{"compound": "monoclinic Ga₂O₃", "system": "aluminum–magnesium defect pair (Al(Ga)–Mg(Ga)), charge -1, on the Ga site with 6 O at 1.94 to 2.08 Å, atom: O with 1 Ga at 1.81 Å, 1 Al at 1.83 Å and 1 Mg at 2.03 Å, 1.8 Å from the defect", "method": "r2SCAN ΔSCF", "remark": "such values missed their lab check", "O 1s XPS chemical shift vs. the equivalent site in the defect-free crystal [eV]": -0.93, "O 1s BE shift referenced to the mean over O sites in the pristine host [eV]": -1.15, "initial-state contribution to the O 1s core-level shift relative to the same site in the perfect crystal [eV]": -1.27, "ΔEB(O 1s) due to final-state effects (vs. the same site in the pristine host) [eV]": 0.34}
{"compound": "amorphous oxide with a metal composition of In:Ga:Zn = 3:2:1", "system": "O atom (neighbours Ga at 1.84 Å (which has 4 O), Ga at 1.86 Å (4 O), Zn at 2.13 Å (4 O), In at 2.62 Å (6 O)), defect-free, quenched sample 3", "method": "HSE06 ΔSCF on r2SCAN geometries", "remark": "not checked against measurements; a learned potential made the glass", "ΔBE(O 1s) relative to the O mean in the defect-free film [eV]": 0.54}
{"compound": "monoclinic ZrO₂", "system": "titanium–oxygen defect pair (Ti(Zr)–Oᵢ), charge -2, atom: O with 3 Zr at 2.07 to 2.20 Å and 5 O at 2.38 to 2.63 Å, part of the defect", "method": "r2SCAN ΔSCF", "remark": "such values missed their lab check", "O 1s BE shift referenced to the mean over O sites in the pristine host [eV]": -1.30, "initial-state component of the O 1s XPS chemical shift, referenced to the mean of all oxygen sites in the defect-free crystal [eV]": -1.13, "final-state term of the O 1s CLS (referenced to the mean of all O sites in the defect-free bulk) [eV]": -0.17}